Computed values

AFQMC gives Ba2SeH2 in I4/mmm, #139 a cohesive energy of 3.510 eV per atom.
AFQMC predicts that Li2TlNO4 in I-42m has a cohesive energy of 3.583 eV per atom.
AFQMC predicts that InCl in Cmcm has a cohesive energy of 2.990 eV per atom. Measurements on InCl (P213) find a cohesive energy of 2.95 eV per atom.
AFQMC predicts that ordered KSrAs0.5P0.5 in P-4m2, #115 has a cohesive energy of 2.754 eV per atom.
AFQMC predicts that SbNO in P32, #145 has a cohesive energy of 3.497 eV per atom.
AFQMC gives CuAgSi2N2O2 in Pm, #6 a cohesive energy of 5.243 eV per atom.
AFQMC predicts that GaAlBAs3 in Imm2, #44 has a cohesive energy of 3.791 eV per atom.
AFQMC gives AlSb (aluminum antimonide) in P42/mnm, #136 a cohesive energy of 3.404 eV per atom. When AlSb (F-43m) is measured, the cohesive energy is 3.52 eV per atom.
AFQMC gives Ba2CaF6 in Immm, #71 a cohesive energy of 5.352 eV per atom.
AFQMC predicts that KH2N in P21/m has a cohesive energy of 3.014 eV per atom.
AFQMC predicts that Li2TlBiO4 in I-42m, #121 has a cohesive energy of 3.775 eV per atom.
AFQMC predicts that Sr2AsI in R-3m, #166 has a cohesive energy of 3.577 eV per atom.